First-principles data

[scalar-relativistic r²SCAN] P + Ni system (two neutral atoms in free space), lowest-energy electronic solution found, head-on encounter, energy as ECM (remark: not checked against measurements): classical turning point at 1000 eV = 0.4657 Å, classical turning point at 3000 eV = 0.3116 Å
[scalar-relativistic PBE0] an isolated pair of neutral F and La atoms, lowest electronic state found, head-on collision, by centre-of-mass energy (remark: not checked against measurements; the basis may hold a barely bound electron too tightly): classical turning point at 3000 eV = 0.3267 Å
[scalar-relativistic ωB97M-V] an isolated pair of neutral Xe and W atoms, lowest electronic state found, head-on collision, by centre-of-mass energy (remark: not checked against measurements; lacks spin-orbit coupling, which matters here): classical turning point at 1 eV = 2.482 Å, classical turning point at 3 eV = 2.187 Å, classical turning point at 10 eV = 1.884 Å, classical turning point at 30 eV = 1.603 Å, classical turning point at 100 eV = 1.292 Å
[scalar-relativistic CCSD(T)] H + Ti system (two neutral atoms in free space), lowest-energy electronic solution found, head-on encounter, energy as ECM (remark: not checked against measurements): classical turning point at 1 eV = 1.187 Å, classical turning point at 3 eV = 1.074 Å, classical turning point at 10 eV = 0.866 Å, classical turning point at 30 eV = 0.647 Å, classical turning point at 100 eV = 0.4384 Å, classical turning point at 300 eV = 0.2787 Å
[scalar-relativistic r²SCAN] an isolated pair of neutral Ar and Y atoms, lowest electronic state found, head-on collision, by centre-of-mass energy (remark: not checked against measurements): classical turning point at 1000 eV = 0.546 Å, classical turning point at 3000 eV = 0.3733 Å
[scalar-relativistic Hartree-Fock] B + Pt system (two neutral atoms in free space), lowest-energy electronic solution found, head-on encounter, energy as ECM (remark: not checked against measurements; lacks spin-orbit coupling, which matters here): classical turning point at 1 eV = 1.405 Å, classical turning point at 3 eV = 1.343 Å, classical turning point at 10 eV = 1.213 Å, classical turning point at 30 eV = 1.044 Å, classical turning point at 100 eV = 0.831 Å
[scalar-relativistic CCSD(T)] Y + Ru system (two neutral atoms in free space), lowest-energy electronic solution found, head-on encounter, energy as ECM (remark: not checked against measurements; less sure, as one determinant describes the pair poorly): classical turning point at 1 eV = 1.658 Å, classical turning point at 3 eV = 1.610 Å
[scalar-relativistic ωB97M-V] an isolated pair of neutral O and Tl atoms, lowest electronic state found, head-on collision, by centre-of-mass energy (remark: not checked against measurements): classical turning point at 1000 eV = 0.502 Å, classical turning point at 3000 eV = 0.3384 Å